Computed values

RPBE predicts that ordered HgSe$_{0.2}$Te$_{0.8}$ (Cm, No. 8) has a theoretical band gap of 0.00 eV.
GFN1-xTB (tight binding) predicts that ordered Si$_{0.5}$Ge$_{0.25}$Sn$_{0.25}$ (P-4m2, No. 115) (biaxial ε$_{∥}$ = -2.4%, (001) plane) (remark: without LO-TO splitting) has a highest optical phonon frequency at Γ of 359 cm^-1.
DFT-PBEsol predicts that ordered In$_{0.5}$GaAl$_{0.5}$Se$_{3}$ (R3, No. 146) has a volume per atom of 22.1 Å³/atom.
PET-MAD-S 1.6 (machine-learned potential) gives hafnium titanium vanadium nitride (Hf$_{3}$TiVN$_{5}$) (Imm2, No. 44) (uniaxial [010] strain of -1%) a volume per atom of 10.6 Å³/atom.
DFT (LDA) predicts that beryllium cadmium zinc sulfide (BeCd$_{4}$Zn$_{3}$S$_{8}$) (Pm, No. 6) has a density ρ of 4.642 g/cm³, an average nearest-neighbour interatomic distance of 2.292 Å, an a of 6.714 Å, a cell length b of 3.829 Å, a c of 12.68 Å and a conventional unit cell angle β of 90.50 deg.
GFN1-xTB (tight binding) gives zinc blende Si$_{0.5}$Ge$_{0.5}$ (F-43m, No. 216) a bulk modulus K of 76 GPa.
DFT-PBEsol gives a sheet of GaSe (-1.2% biaxial strain in its plane) (remark: without LO-TO splitting) a highest optical phonon frequency at Γ of 310 cm^-1.
DFT-PBEsol gives MgCo3O4 (P2/m) a volume per atom of 8.9 Å³/atom.